Computed values

## gas-phase reaction TeH(NMe2) → TeH + NMe2
a collision-limit estimate on r2SCAN-D4//PBE0-D3(BJ) results
remark: not checked against measurements; spin-orbit coupling is treated only roughly
upper-bound log10 k(p→∞) at 200 °C, with k in s⁻¹: 2.2
upper-bound log10 k(p→∞) at 300 °C, with k in s⁻¹: 4.9
upper-bound log10 k(p→∞) at 400 °C, with k in s⁻¹: 6.8

## amorphous phase of InGaZnO4 (270 K/ps quench), O atom (bonded to 1 In, 1 Ga and 1 Zn; 2.95 Å from the defect) at interstitial H (charge -1; as H on metal; nearest metals In at 1.7 Å, Zn at 3.0 Å, Ga at 3.2 Å, Zn at 3.4 Å and Zn at 3.5 Å)
HSE06 on r2SCAN geometries results
remark: such values missed their lab check; a learned potential made the glass; usually not the lowest form at this charge
C_Q (e²qQ/h) of ¹⁷O: 3.51 MHz

## YPt2B in P6222, No. 180, r2SCAN-optimized geometry
DFT (r2SCAN) results
Fermi velocity averaged over the Fermi surface: 3.35 ×10⁵ m/s

## freestanding TiO2 thin film with (110) surfaces and 3 cation layers derived from the orthorhombic α-PbO2-type structure (Pbcn), Miller indices referred to a 4.5 × 5.5 × 4.9 Å cell, clean surface
r2SCAN on r2SCAN+rVV10 geometries results
remark: not checked against measurements
surface energy σ (mean of both faces): 1.1 J/m²
magnitude of the vacuum-level step across the film: 0.00 eV

## Si in Fd-3m, No. 227, ordered As-for-Si substitution (1 per 8 Si sites), electrically neutral P-43m cell of Si7As, tensile test along [111], fully relaxed apart from the imposed strain
DFT (r2SCAN) results
ε_trans along [1-10] at ε_axial = +15%: -2.4 %
ε_trans along [1-10] at ε_axial = +17.5%: -2.6 %
ε_trans along [1-10] at ε_axial = +20%: -2.7 %
ε_trans along [1-10] at ε_axial = +22.5%: -2.7 %
ε_trans along [1-10] at ε_axial = +25%: -2.7 %

## *SiCl2 → *SiCl + *Cl on Ru(0001) predosed with silicon to 15.7 atoms nm⁻², A = 1.02 nm²
rev-vdW-DF2 results
remark: the layer is metastable
d(Cl–Si) at the transition state for the bond being cleaved: 2.34 angstrom
ν_imag of the transition state (magnitude, slab frozen): 99 cm⁻¹
transition-state net Bader charge of the adsorbate: -0.22 e
E_ZPE(TS) − E_ZPE(IS): -0.01 eV

## 4H-SiC in P63mc, No. 186, V_C-V_C, on two quasi-cubic C lattice sites, total spin moment 1 μB in the +1 charge state and 0 μB in the 0 charge state
DD-r2SCAN results
trap level Et − Ev (+1/0): 1.85 eV
trap depth Ec − Et (+1/0): 1.66 eV

## an extra Li atom in amorphous WO3, charge +1, Fermi level at mid-gap, mean over cells' lowest sites
r2SCAN+rVV10 on r2SCAN geometries results
remark: not checked against measurements; a learned potential made the glass; the glass settled further in some cells
solution energy relative to bulk Li: -4.61 eV
E_sol (ref. free Li atom): -6.23 eV